Simulation summary

1. orthorhombic RuB<sub>4</sub> (Pnnm): WC volume 8.2 Å³/atom
2. orthorhombic ordered Sn<sub>0.75</sub>Ge<sub>0.25</sub>O<sub>2</sub> (Pmm2): MACE-MPA-0 (machine-learned potential) volume 11.9 Å³/atom